Computed values

Bi₂TiO₅ (space group P2₁, monoclinic) by r2SCAN -> crystal density 8.19 g/cm3, ΔE vs. competing phases 59 meV/atom, cohesive energy of the solid 4.93 eV per atom
CaLa₂SiO₆ (space group Cmc2₁, orthorhombic) by HSE06 -> theoretical smallest valence-to-conduction band separation at the same k-point 5.59 eV, crystal density 4.84 g/cm3, ΔE vs. competing phases 61 meV/atom
CaIr₂Al₂ (space group I4/mmm, tetragonal), elements: metals by r2SCAN -> lowest E_f (antisite pair) 2.11 eV
Pt₈Al (space group P3̄1m, trigonal), V_Pt⁰ by r2SCAN -> vacancy-induced change in total magnetic moment 0.00 μB
Fe₅Pd₇ (space group C2/m, monoclinic) by r2SCAN -> largest local moment 3.42 μB, saturation magnetisation μ_0M_s 1.23 T, absolute value of the spin polarization at E_F 61 %, min(E_non-FM) − E_FM 29 meV per magnetic atom
TiWN₂ (space group P6₃/mmc, hexagonal) by r2SCAN -> net magnetic moment μ 0.00 μB per atom
Zr7VFeNi7As8 (space group Pm) by PBEsol -> V/N 14.7 Å³ per atom
SrMn3InAl7Te16 (space group P1) by HSE06 -> formation energy -0.67 eV per atom